Computed values

With rev-vdW-DF2+U, we obtain for Cd2Al2SiGeO8F2 in C2 a calculated energy gap of 2.68 eV.
Calculations on anti-La2O3-type magnesium nitride (+1.5% biaxial strain parallel to (11-20)) with r2SCANh yield a calculated Eg (direct) of 2.849 eV. Measurements on unstrained Mg3N2 (anti-bixbyite, Ia-3) find a band gap of 2.8 eV.
With r2SCAN+rVV10, we obtain for Mo2Br7Cl in Cm an average volume per atom of 26.7 Å³/atom.
Calculations on Ti5CrMn6 in Immm (at 2.5 gigapascals) with DFT-r2SCAN yield a calculated energy gap of 0.00 eV.
Calculations on DyNb2Al4 in I4/mmm with DFT-r2SCAN yield an average volume per atom of 18.5 Å³/atom.
Calculations on NaIn3Sb2Te2 in P-4m2 with DFT-PBEsol yield an average volume per atom of 36.4 Å³/atom.
With MS1, we obtain for NbSn2PtTe7Se in Pm a density of states N(E) averaged over approximately EF ± 0.4 eV of 0.514 states/eV per atom.
With MS0, we obtain for SrCuSn in P6_3/mmc an E_form of -0.44 eV/atom.
Calculations on NiCu6 in C2/m (ε_[010] = +0.75%, uniaxial) with HSE12 yield an average volume per atom of 11.7 Å³/atom.
Calculations on Rb2CaMgSb2 in P-4m2 (ε_[001] = -0.5%, uniaxial) with DFT-HSE06 yield a lattice constant a of 5.125 Å, a c-axis lattice parameter of 8.554 Å, a ρ_calc of 3.539 g/cc, an average nearest-neighbor distance of 3.316 Å, a shortest bond length from Mg to its first coordination sphere of 3.063 Å and a largest Mg–ligand distance in the first coordination shell of 3.063 Å.
Calculations on Zr4CrN5 in R-3m with DFT-r2SCAN yield a lattice constant a of 3.203 Å, a c-axis lattice parameter of 38.59 Å, a ρ_calc of 7.077 g/cc and an average nearest-neighbor distance of 2.236 Å.
With MACE-MPA-0 (machine-learned potential), we obtain for Hf5Al2C3 in R-3m an average volume per atom of 15.8 Å³/atom.
Calculations on LaPdPtGe2 in C2 with HSE03 yield a calculated energy gap of 0.00 eV.
Calculations on Sr2Cu3O5 in Cmmm (-2% biaxial strain in the (010) plane) with BLYP yield a density of states N(E) averaged over approximately EF ± 0.2 eV of 0.304 states/eV per atom.
Calculations on Ta8Co in I4/mmm (-1% biaxial strain parallel to (001)) with DFT-r2SCAN yield a density of states N(E) averaged over approximately EF ± 0.2 eV of 0.812 states/eV per atom, a strain energy of 3.057 meV per atom and a mean biaxial stress (tension positive) of -3.023 GPa.
With r2SCAN+rVV10, we obtain for Ge2Sn2TeSSe2 in Cm (at 2 gigapascals) an average volume per atom of 24.5 Å³/atom.